DFT results

GGA-PBEsol gives the band of the antisymmetric deformation of CH3 bonded to C (2 modes per cell) at the reacting site after the step EtSH → SEt* + H* (EtSH dissociates at a bond to H) on bare Mo(110) (1.1 nm² cell) (remark: not checked against measurements; the product may have lower forms) an infrared intensity (per cell, field normal to the surface) of 3.8 km/mol. rev-vdW-DF2 gives the band of the rock of CH3 bonded to Si (mixed with the antisymmetric Si-C stretch of CH3 bonded to Si; the 3rd highest in wavenumber of 3 such; 3 modes per cell) at the reacting site after the step O-H* + SiMe3(NMe2) → O-SiMe3* + HNMe2 on Ge(100)-(2×1) with 0.5 ML OH and 0.5 ML H (one of each on every dimer, OH all on one side of the row) (1.3 nm² cell) (remark: not checked against measurements; the product may have lower forms) an infrared intensity (per cell, field normal to the surface) of 0.9 km/mol.